At the r²SCAN+rVV10 level, trigonal Hf2CS2 (space group P-3m1) shows a net spin moment of 0.00 μB per atom.
At the HSE06 level, cubic Mg2NiHg (space group Fm-3m) shows a net spin moment of 0.00 μB per atom.
At the r²SCAN level, tetragonal Zr2TaN3 (001) (space group I4/mmm) shows a surface energy σ of 1.34 J m-2.
At the r²SCAN level, rhombohedral Sc3Hg2N2 (space group R-3m) shows an average volume per atom of 15.8 A^3/atom.
According to r²SCAN+rVV10, orthorhombic BaY2Te4 (space group Pnma) has a compression modulus of 44 GPa.
At the HSEsol level, monoclinic Ca8HgGe15O40 (space group Cm) shows a net spin moment of 0.00 μB per atom.
At the r²SCAN level, trigonal ThMg2P2 (space group P-3m1) shows a net spin moment of 0.00 μB per atom.
According to r²SCAN+U, Mg2Ni2Ta2O9 (space group Pbcn) has an average volume per atom of 10.7 A^3/atom.
At the r²SCAN level, a neutral vacant N site (Va_{N}) in trigonal Ge4Si4B9As8N9 (space group P3m1) shows a change in net spin moment caused by a single vacancy of 0.00 μ_B.
At the r²SCAN level, Ba3PaTa5O18 (space group P321) shows an ε(0) of 16.3.
At the r²SCAN+rVV10 level, rhombohedral InGa2O4F (space group R-3m) shows a compression modulus of 189 GPa.
At the r²SCAN level, SmTa26C27 (space group P-3m1) shows a mean linear thermal expansion coefficient at 300 K within the full quasi-harmonic approximation (r2SCAN) of 6.8 10⁻⁶/K and a proportion of the positive part of the thermal expansion coefficient α at 300 K cancelled by phonons with Grüneisen parameter γ < 0, from the r2SCAN functional of 0.00 %.